| Crystal | Space group | Theory | Incompressibility [GPa] |
|---|---|---|---|
| CrNaO8W2 | #13 | r2SCAN+U | 105 |